Simulation summary

transition-state theory on r²SCAN+rVV10 predicts that a single W adatom on the Mo(110) surface alloy with 25 at.% Sn in the outermost layer (remark: not checked against measurements; the added element's arrangement is assumed) has a rate per path of hopping in the easiest direction (25 °C) of 2.2e-23 s⁻¹, a rate per path of hopping in the easiest direction (100 °C) of 2.4e-16 s⁻¹, a rate per path of hopping in the easiest direction (250 °C) of 2.5e-08 s⁻¹ and a rate per path of hopping in the easiest direction (400 °C) of 0.00069 s⁻¹.

r²SCAN+rVV10 predicts that tetragonal (P42/nmc) Hf$_{0.5}$Zr$_{0.5}$O$_{2}$ doped with 12.5 at.% Ce (cation basis) (coherent with the (111) plane of the polar phase at -2% biaxial strain, in its own most stable orientation, one SQS supercell (Hf$_{14}$Zr$_{14}$Ce$_{4}$O$_{64}$)) (remark: the tetragonal cell is distorted, and is tetragonal only on average) has a density of 8.113 g/cm³ and an effective polar phonon frequency of 217 cm-1.

ωB97X-D3(BJ) gives gaseous GeHEt2⁻ (singlet, anion of: diethylhydridogermanium) a zero-point energy of 3.700 eV.

B3LYP-D4/C-PCM gives aqueous GeH(SiH3)(OH)-SiH3 (before any attack on the bond shown by the dash) a Ge-Si distance (bond to the leaving group) of 2.402 Å.

DD-PBE0 + transition-state theory with r²SCAN prefactors predicts that an O vacancy in amorphous InGaZnO4 of low density (5.24 g/cm³) (168-atom sample no. 1) (remark: a learned potential made the glass; not checked against measurements; corrected for the glass's own relaxation) has an activation energy of the defect's diffusivity (charge +2, 100 to 400 °C) of 1.39 eV and a log10 of the diffusivity's Arrhenius prefactor in cm²/s (charge +2, 100 to 400 °C) of -2.0.

rev-vdW-DF2 gives a single C atom adsorbed on clean TiN(111) with Ti as the outermost layer (remark: not checked against measurements; the program warned about an electronic state) an adsorption energy from the free atom (negative if bound) of -7.852 eV.

RPBE//rev-vdW-DF2 predicts that CH$_{3}$CH(CH$_{3}$)NCCHNC(CH$_{3}$)CH$_{3}$(ads) → CH$_{3}$CH(CH$_{3}$)NCCH(ads) + CH$_{3}$C(CH$_{3}$)N(ads) on mixed-terminated (Co/Si) CoSi(100) (remark: not checked against measurements) has a reaction energy (each species adsorbed separately) of -0.61 eV.

r²SCAN+rVV10 predicts that the band of the bend of CH bonded to two C and Hf (mixed with the C-C stretch of CH bonded to two C and Hf; the highest in wavenumber of 6 such; 2 modes per cell) at the reacting site after the step O-Hf(C5H5)(NMe2)2* → O-HfH(C5H5)(NMe2)* + MeN=CH2 (earlier: HfCp(NMe2)3 binds at O-H and loses NMe2 as HNMe2) on hydroxylated α-cristobalite SiO$_{2}$(101) (single silanols, 4.9 OH/nm²) (simulation cell of 1.6 nm²) (remark: the product may have lower forms) has a share of the named motion in the band of 56 %.

r²SCAN+rVV10 gives Ca-doped tetragonal (P42/nmc) Hf$_{0.5}$Zr$_{0.5}$O$_{2}$ with Ca on 3.12% of cation sites and compensating vacancies on 1.56% of O sites (coherent with the (001) plane of the polar phase at -1% biaxial strain, in its own most stable orientation, one SQS supercell (Zr$_{16}$Hf$_{15}$CaO$_{63}$)) (remark: not checked against measurements) a shortest edge of the pseudocubic cell of 4.994 Å, a middle edge of the pseudocubic cell of 5.093 Å and a longest edge of the pseudocubic cell of 5.200 Å.

transition-state theory on ωB97M-V//r²SCAN+rVV10 gives the reaction O-[C6H11]* + Ru(EtCp)2 → O-Ru(EtCp)* + [C6H11]EtCp (Ru(EtCp)2 = bis(ethylcyclopentadienyl)ruthenium) at a full inhibitor layer of 3-hexyne (bound by hexyne + H* → C6H11*; 2.5 per nm²) on amorphous HfO$_{2}$ surface with an OH density of 6.7 nm⁻² (supercell area 1.19 nm², p$_{gas}$ = 10 Pa) (remark: not checked against measurements; an unconfirmed saddle; one patch of a glass that a learned potential made; with estimated vibrations) a log10 of the rate constant of the reaction from the adsorbed state in s⁻¹ (250 °C) of -25.3.

CCSD(T)//ωB97X-D3(BJ) gives the gas-phase ion-pair formation e⁻ + RhS → Rh⁺ + S⁻ + e⁻ (remark: not checked against measurements; some of this molecule's thresholds have a large triples correction; an atom's spin-orbit lowering may be too small) a thermochemical threshold energy at 0 K of 8.96 eV.

DFT (r2SCAN) gives Ti at the fcc Cu Σ27(115)[1$\bar{1}$0] symmetric tilt grain boundary (one impurity atom per 1.00 nm²) (remark: only its sign was checked against measurements) a Rice-Wang change in the work of separation per solute atom (negative if embrittling) (solute at its most stable site on either fracture surface) of 0.25 eV and a change in the work of separation per area (solute at its most stable site on either fracture surface) of 0.04 J/m².

r²SCAN-D4//ωB97X-D3(BJ) gives the gas-phase ion-pair dissociation e⁻ + VO(OH) → V(OH)⁺ + O⁻ + e⁻ (remark: not checked against measurements) a thermochemical threshold energy at 0 K of 11.88 eV.

DFT-PBEsol gives Zr on Al's site in alpha-Al2O3 [R-3c] (charge +1) an on-site force constant of Zr (softest direction) of 23.0 eV/Å², an on-site force constant of Zr (intermediate direction) of 33.9 eV/Å² and an on-site force constant of Zr (stiffest direction) of 33.9 eV/Å².

optB88-vdW//rev-vdW-DF2 gives the reaction Rh(EtCp)(cod)* → Rh(cod)* + (EtCp)* on Rh(211) (cod: 1,5-cyclooctadiene) (remark: this method puts whole depositions too far uphill) a reaction energy (each species adsorbed separately) of -1.74 eV.

ωB97M-V//ωB97X-D3(BJ) predicts that the gas-phase protolysis Pt(CH3)2(CO)2 + HCl → Pt(CH3)Cl(CO)2 + CH4 (remark: this method missed its lab check on activation energies) has an activation enthalpy at 298 K (from separated reactants, singlet path) of 85.4 kJ/mol.